First-principles data

## rhombohedral In₃VO₆ (R-3, no. 148)
HSE06 results
calculated energy gap: 1.6 eV

## orthorhombic FePd₃Cu (Cmcm, no. 63)
r2SCAN results
normalized volume derivative of the magnetic moment, (V/M)(dM/dV): 0.15
bulk modulus of elasticity: 178 GPa

## monoclinic Y₂Rh₂Zn (C2/c, no. 15)
r2SCAN results
maximum ρλ over the transport axes: 24.9 ×10⁻¹⁶ Ω m²

## BaSr2TeO6 (P21/c)
r2SCAN results
formation energy: -2.5 eV per atom